Simulation summary

| formula | case | functional | distance from the Rh centre to the nearest ligand C atom [angstrom] | longest Rh–C distance from the central atom to a ligand [angstrom] | carbon–rhodium–cyclopentadienyl angle [°] | C-Rh-vtms angle [degrees] | Cp-Rh-vtms angle [degrees] |
|---|---|---|---|---|---|---|---|
| gaseous RhCp(vtms)(CO)⁺ | doublet, cation of: carbonyl(cyclopentadienyl)(vinyltrimethylsilane)rhodium | ωB97X-D3(BJ) | 1.927 | 2.275 | 128 | 97 | 130 |